Computed values

a (10-10)-oriented La$_2$Pd$_6$Al surface in No. 164 (9.9 Å thick layer) was studied in DFT (PBEsol), where its density of electronic states g(E) within roughly 0.2 eV on either side of the Fermi level equals 0.435 states/eV per atom.